Simulation summary

Within MACE-MPA-0+D3(BJ) (machine-learned potential), Be2Si2As3P (C2) is found to have a transverse speed of sound in a polycrystal of 3.550 km/s and an elastic Debye temperature of 449.5 K. A (001) slab of ferrous pseudobrookite (iron dititanate) (5.0-Å-thick slab) was studied in PET-OMat-S (machine-learned potential), where its surface energy equals 1.07 J/m². HfSTe (P-3m1) was studied in r²SCAN+D3(BJ), where its lattice constant a equals 3.764 Å and its lattice constant c equals 12.80 Å. Within GGA-PBEsol, a (110) slab of Ta-W-Cr compound TaWCr2 (#225) (6.4-Å-thick slab) is found to have a surface energy of 3.43 J/m². Within GGA-PBEsol, a (010)-oriented film of tungsten molybdenum vanadium oxide (W2MoVO8) (thickness: approx. 10 Å, indexing: ordered cell, substitution: Se for outermost O) (remark: doubtful) is found to have a calculated band gap of 0.00 eV. A neutral Pt monovacancy (9-fold site) in lanthanum platinum antimonide (LaPt3Sb) (#107) (25-atom host supercell) was studied in r²SCAN+SOC, where its density of states within about 0.4 eV of the Fermi level equals 0.539 states/eV per atom. S (P3221) was studied in M08-SO, where its calculated widest gap near the Fermi level equals 5.814 eV and its calculated gap between filled and empty levels equals 5.814 eV. As measured, S (Fddd) has a band gap of 2.65 eV (direct). Within r²SCAN, a neutral As-on-B antisite defect in Ga2BAs3 (#119) (54-atom host supercell) is found to have a mean outward shift of the defect site's first shell of neighbours of 0.333 Å and a largest shift of a host atom of 0.356 Å.